Calculated properties

| Crystal | Symmetry | System | Theory | Result | experimental value |
|---|---|---|---|---|---|
| wurtzite magnesium telluride | - | +1.5% (0001) biaxial strain | PBE+D3(BJ) | computed smallest direct gap 2.418 eV | unstrained MgTe (β, wurtzite, P63mc): band gap = 3.49 eV (direct) |
| Ru11Pt | Pmm2 | +1.5% uniaxial strain along [100] | r²SCAN | density of states within about 0.4 eV of the Fermi level 0.848 states/eV per atom; energy relative to the unstrained cell 4.295 meV/atom; uniaxial stress, positive in tension 6.670 GPa | - |
| Mg<sub>3</sub>CdZn<sub>4</sub>O<sub>8</sub> | Pm | uniaxial strain ε = -1% along [001] | r2SCANh | computed smallest direct gap 2.229 eV | - |
| CaTi2SnO6 | P4/mmm | - | GGA-PBEsol | formation energy -2.73 eV/atom | - |